crystal; space group; system; theory; remark; result
non-crystalline In-Zn oxide of metal composition In:Zn = 1:5; -; "O atom (bonded to 4 Zn; 3.95 Å from the defect) at interstitial H (charge +1; as a hydroxyl; nearest metals Zn at 2.4 Å, Zn at 2.4 Å, Zn at 2.6 Å, Zn at 2.6 Å and In at 2.7 Å)"; DFT-r2SCAN; "such values missed their lab check; a learned potential made the glass"; "quadrupole coupling C_Q of ¹⁷O -2.89 MHz; field-gradient asymmetry η 0.29"
amorphous In-Ga-Zn-O (In:Ga:Zn = 1:4:1); -; "In atom (bonded to 5 O; to 6 O without the defect; 2.36 Å from the defect) at an O vacancy (charge +2; the missing O was bonded to 1 In, 2 Ga and 1 Zn; nearest metals In at 2.4 Å, Ga at 2.5 Å, Zn at 2.7 Å, Ga at 2.8 Å and Zn at 3.2 Å)"; LAK on r²SCAN geometries; "such values missed their lab check, which had only other elements; a learned potential made the glass; includes a lasting rearrangement of the glass"; quadrupole coupling C_Q of ¹¹⁵In -362 MHz
α-cristobalite SiO2(101) surface with 4.9 single silanol groups/nm²; -; "reaction O-B(OEt)2* + H2O → O-B(OH)(OEt)* + EtOH (co-reactant's ligand exchange; following O-H* + B(OEt)3 → O-B(OEt)2* + EtOH; the grafted B is bonded to one O of the surface), A_cell = 1.63 nm²"; HSE06-D3(BJ)//r²SCAN+rVV10 with a CCSD(T) cluster correction; r2SCAN+rVV10 missed its lab check on barriers; "activation barrier (from the adsorbed state) 0.92 eV; transition-state energy (relative to the separated reactants) 0.22 eV; reverse barrier (from the adsorbed products) 0.75 eV; overall barrier (largest rise from any state to a later one, desorption included) 1.03 eV"
AlN(10-10) with 1 ML NH2 atop surface Al and 1 ML H atop surface N (one per site); -; "band of the rock of NH2 bonded to Al (mixed with the Al-N stretch of NH2 bonded to Al; the lower in wavenumber of 2 such; 2 modes per cell) at the reacting site before the step N-H* + N-Hf(NH2)3* → (N)2Hf(NH2)2* + NH3 (earlier: HfCl4 binds at N-H and loses Cl as HCl, then NH3 replaces the grafted group's Cl with NH2, releasing HCl (three times)), 0.9 nm² per periodic cell"; r²SCAN+rVV10; -; harmonic wavenumber (intensity-weighted mean) 697 cm-1
short-circuited Ru(0001)/Hf0.5Zr0.5O2(111)/Ru(0001) capacitor with a polar Pca2_1 film; -; 6 cation planes thick, ordered alloy, hcp Ru strained to fit the film, abrupt single-domain model, polarization counted from cubic fluorite, polarized from bottom to top, with one O vacancy just under cation plane 2 from the bottom (by its place in the cubic fluorite), on a site that is threefold in the bulk, one per 45 Å², neutral cell; r²SCAN+rVV10; "not checked against measurements; the defect may be spread over several sites"; "number of electrons that the defect gives the bottom electrode's own atoms (Bader) 0.88; number of electrons that the defect gives the top electrode's own atoms (Bader) 0.02"
diffusion of the interstitial H along the coincidence interface of Al3Sc(111) with N-terminated wurtzite AlN(000-1); -; lattices matched 4:13 by surface cells, in-plane rotation 13.9°, AlN lattice strained to fit by 3.2% and 3.2%; RPBE; "the same calculation in r2SCAN missed its lab check; an idealized interface"; segregation energy from the same defect in bulk Al3Sc (negative if bound) -0.92 eV
Si on Hf's site near the interface of HfO2 on Si(001); -; 3.6 Å into the amorphous HfO2 from interface 1, the upper (001) face of Si against HfO2, at a site bonded to 8 O, Fermi level at the VBM of Si, against Si and hcp Hf; DFT-HSE06; "one site in one model; includes a wider rearrangement of the stack; not converged with the cell's size; a hybrid's energy for a metal is a doubtful reference; not checked against measurements"; formation energy (charge 0) 1.39 eV
HfO2; Pca21; C on O's site next to La on Hf's site, charge 0, spin 1/2, on the O site with 4 Hf at a mean 2.18 Å, about C1 symmetry; DD-PBE0 on HSE06 geometries; the electron may be partly the host's own; "net spin on all the C atoms 0.59 electrons; net spin on all the Hf atoms 0.10 electrons; net spin on all the La atoms 0.02 electrons; net spin on all the O atoms 0.28 electrons"
reaction Ni(CH2CHCH2)(Cp)* → Ni(Cp)* + CH2CHCH2* on Ni/Si-terminated NiSi(111) precovered with 2.6 H per nm²; -; slab cell with a surface area of 1.16 nm²; r²SCAN+rVV10//rev-vdW-DF2; "the same calculation in rev-vdW-DF2 missed its lab check on clean surfaces' barriers; the layer rearranges into a higher form than its reference, and a lower one may exist; the barrier may be too high, as the path starts above the reactants' lowest state"; activation barrier from the adsorbed reactant 0.82 eV
wurtzite GaN; P63mc; P on N's site next to interstitial F, net spin 1 μB at charge +2 and 0 μB at charge +1, in a metastable form at charge +1; DFT-r2SCAN; "it has rearranged away from the named sites; one charge is never the lowest (negative U); this method missed its lab check"; "transition level above valence band (+2/+1) 1.10 eV; transition level below conduction band (+2/+1) 1.26 eV"
Si(001)-(2×1) surface terminated with hydrogen except at the reaction site; -; band of the Si-H stretch of SiH3 bonded to C (2 modes per cell) at the reacting site after the step Si2H6(g) → SiH3* + SiH3* (at the two atoms of one dimer (bare Si and bare C)), 2.4 nm² per periodic cell; DFT-PBEsol; "not checked against measurements; the product may have lower forms"; infrared intensity (per cell, field normal to the surface) 30 km/mol
Mo2C; Pbcn; Re migration by the vacancy mechanism, on Mo's site, paired with a vacancy of Mo, axes a < c < b; optB86b-vdW on r²SCAN geometries; the same calculation in r2SCAN missed its lab check; activation energy of diffusion at a fixed vacancy concentration 2.55 eV
Pt(111) (clean surface); -; "surface Pt atom (bonded to 9 Pt, and to Ga of the adsorbate; level with the adsorbate-free surface's top heavy atom; one of 3 alike) beside the adsorbed product of the step GaMe3 → GaMe2* + Me*, adsorbed at a surface density of 0.94 × 10¹⁴ per cm²"; RPBE ΔSCF on r²SCAN+rVV10 geometries; "its lab check passed, but had no case like this; the program warned about the relaxation's electronic state; the product may have lower forms"; "core-level Pt 4f7/2 binding energy (from the Fermi level, calibrated to one measured line) 70.86 eV; core-level Pt 4f7/2 binding-energy shift (relative to the substrate's own line) -0.20 eV"
cyclo[C(CHCH)CHCHCHCH] adsorbed on Rh(100); -; -; rev-vdW-DF2; this method missed its lab check; formation energy (against CH4(g) and H2(g)) 4.98 eV
bare InP(110); -; reaction ZnEt2 → ZnEt* + Et* (dissociative adsorption), 1.47 nm² cell; transition-state theory on ωB97M-V//r²SCAN+rVV10; r2SCAN+rVV10 missed its lab check on barriers; "log10 of the rate constant of crossing the barrier in s⁻¹ (from the adsorbed state, 100 °C) 8.2; log10 of the rate constant of crossing the barrier in s⁻¹ (from the adsorbed state, 200 °C) 9.0; log10 of the rate constant of crossing the barrier in s⁻¹ (from the adsorbed state, 300 °C) 9.5; log10 of the rate constant of crossing the barrier in s⁻¹ (from the adsorbed state, 400 °C) 9.9"
an extra Au atom in hydrogenated amorphous silicon carbonitride (SiCN:H) with 39% H; -; charge 0, mean over cells' lowest sites; DFT-r2SCAN; "the glass is a bond-switching model; charge or spin leaves the guest in some cells"; "Bader charge of Au -0.36 e; net spin moment 1 μB"
nickel disilicide; Fm-3m, no. 225; iron diffusing interstitially; DFT-r2SCAN; -; "Bader charge of Fe (in the lowest state) -0.75 e; magnetic moment of Fe (in the lowest state) 0 μB; relaxation volume (in the lowest state) 1.4 Å³; shortest Fe-Si distance (in the lowest state) 2.30 Å; shortest Fe-Ni distance (in the lowest state) 2.78 Å"
single Re adatom on bare rutile TiO2(110); -; before reaction with the surface; r²SCAN+rVV10; "this method missed its lab check; rests on an intact structure that is metastable against reacting with the surface; depends on the slab's thickness"; binding energy against the free atom (positive if bound) 2.75 eV
atomic F on the Si/Ti-terminated TiSi(210) surface; -; axes b < c < a, 1.0 F atoms/nm², most stable site; RPBE on rescaled rev-vdW-DF2 geometries; the same calculation in rev-vdW-DF2 missed its lab check on pure metals; adsorption energy (F taken from gaseous HF minus ½ H2, negative if exothermic) -1.29 eV
oxygen interstitial in melt-quenched amorphous InGaZnO4 (270 K/ps); -; at a site where it rests at charge 0 as a peroxide ion, with O bonded to Ga at 1.84 Å, Zn at 2.01 Å, and O bonded to In at 2.13 Å, Fermi level at the conduction band minimum, against ½O2; HSE06 (relaxed in HSE06); "a learned potential made the glass; not checked against measurements, and a related check on crystals missed; one site in one model"; formation energy (charge -2) -1.23 eV
Ni(iPr-amd)2* → Ni(CH3CH(CH3)NC(CH3)NC(CH3)CH3)(iPr-amd)* + H* on Al/Ni-terminated NiAl(110) precovered with 3.0 C2H5 per nm²; -; 1.64 nm² cell, iPr-amd: N,N'-diisopropylacetamidinate; harmonic transition-state theory on rev-vdW-DF2; "this method missed its lab check on clean surfaces' barriers; may be too fast, as any rise to the separated fragments isn't counted"; "log10 of the forward rate constant in s⁻¹ (200 °C) 4.1; log10 of the forward rate constant in s⁻¹ (300 °C) 6.0; log10 of the forward rate constant in s⁻¹ (400 °C) 7.4; log10 of the reaction probability per collision from the gas (300 °C, if the layer doesn't block it) -5.4"
Si-doped layered hexagonal AlN with charge-compensating cation vacancies (Si on 6.25%, vacancies on 2.08% of cation sites), layers held flat; -; +3% biaxial strain relative to the wurtzite phase's (0001) plane, one Al44Si3N48 SQS cell; r²SCAN+rVV10; -; "effective coordination number of Al 4.2; mean bond length of Al 1.892 Å; effective coordination number of Si 3.9; mean bond length of Si 1.769 Å; effective coordination number of N 4.1; mean bond length of N 1.882 Å"
baddeleyite (zirconia); -; carbon–germanium defect pair (CO–GeZr), C1-symmetric defect at the 4-fold O site, q = -2; HSE06 at r²SCAN's lattice; -; bond length C-Ge (at the defect) 1.888 Å
ordered Hf0.5Zr0.5O2; Pc, no. 7; hafnium-site silver (AgHf), spin magnetic moments of 2 and 1 μB in charge states +1 and 0, respectively, metastable in charge state 0; DD-r²SCAN; the same atoms are lower as another defect; "mass-weighted displacement ΔQ between the charge states (+1/0) 2.95 amu^½ Å; largest displacement of an atom between the charge states (+1/0) 0.15 Å"
an extra N atom in amorphous Ta50N32O18; -; in one cell, at the highest saddle of the easiest endless path, with nearby atoms Ta 2.01, Ta 2.02, Ta 2.10 Å away; DFT-r2SCAN; "a learned potential made the glass; no mode is imaginary here, as the unstable one also moves the host"; "vibrational frequency of N in the fixed host (lowest of three modes) 265 cm⁻¹; vibrational frequency of N in the fixed host (middle of three modes) 536 cm⁻¹; vibrational frequency of N in the fixed host (highest of three modes) 661 cm⁻¹"
AlI adsorbed on Al-terminated D023-ZrAl3(110); -; -; RPBE//rev-vdW-DF2; the same calculation in rev-vdW-DF2 missed its lab check on binding energies; "harmonic free energy of adsorption at 10 Pa (200 °C) -0.47 eV; harmonic free energy of adsorption at 10 Pa (300 °C) -0.23 eV; harmonic free energy of adsorption at 10 Pa (400 °C) 0.01 eV"
clean (0001)-oriented α-Al2O3 surface; -; "surface Al atom (bonded to 3 O, and to F of the adsorbate; 0.3 Å above the adsorbate-free surface's top heavy atom; one of 3 alike) beside the adsorbed product of the step WF5* → WF4* + F* (earlier: WF6 dissociates at its bond to F), adsorbed at a surface density of 0.73 × 10¹⁴ per cm²"; HSE06 ΔSCF on r²SCAN+rVV10 geometries; "its lab check passed, but had no case like this; the product may have lower forms"; core-level Al 2p3/2 binding-energy shift (relative to the substrate's own line) 0.83 eV
gaseous Ga2(C11H23NO3)2(Me)2 in the saturated vapor over solid Ga2(C11H23NO3)2(Me)2 (C11H23NO3 has SMILES COCCN(CC(C)(C)[O-])CC(C)(C)[O-]); -; P-1 molecular crystal, 1 f.u. per primitive unit cell, hypothetical packing using the Al analogue as template; PBE0-D4//rev-vdW-DF2; "the same calculation in rev-vdW-DF2 missed its lab check on differences between like compounds; melting and decomposition are ignored; this method overstates metal-organics' vapor pressures, on average over tenfold"; mole fraction (at the temperature where the vapor pressure is 1 Torr) 0.98
cubic Y2O3; Ia-3; Ca on Y's site next to Hf on Y's site, in its lowest form at each charge; HSEsol; not checked against measurements; "relaxation volume (charge +1, Fermi level at the valence band top) -4.6 Å³; relaxation volume (charge +1, Fermi level at the conduction band bottom) -0.3 Å³"
diamond (carbon); -; sulfur–silicon defect pair (SC–SiC), charge -1, spin 1/2, about Cs symmetry, nucleus: C with 3 C at 1.45 to 1.53 Å and 1 S at 1.72 Å, 2.98 Å from the atom with the most spin, mean of 2 alike; DFT-HSE06; -; "isotropic ¹³C hyperfine coupling a 2.74 MHz; axial ¹³C hyperfine coupling b (A∥ = a + 2b) 1.94 MHz; net spin on the atom (in its Voronoi cell) 0.020 electrons; net s spin on the atom (in its PAW sphere) 0.001 electrons; net p spin on the atom (in its PAW sphere) 0.007 electrons"
amorphous Ga-Zn oxide (Ga:Zn = 1:1); -; Zn atom (bonded to 4 O at 1.93 to 2.02 Å), defect-free, quenched sample 7; HSE06 on r²SCAN geometries; "such values missed their lab check; a learned potential made the glass"; quadrupole coupling C_Q of ⁶⁷Zn -19.2 MHz
an N dangling bond (backed by three Ga) with Se in place of the N near the interface of Si3N4 on the polar faces of GaN; -; 1.1 Å into the GaN from interface 2, the N face, (000-1), of GaN against Si3N4; TASK; "one site in one model; shallow levels aren't counted; the defect moves or rebonds away from this site; its depth differs with its charge"; "stable charge with the Fermi level at the VBM of GaN 2 e; stable charge with the Fermi level at the CBM of GaN 0.00 e"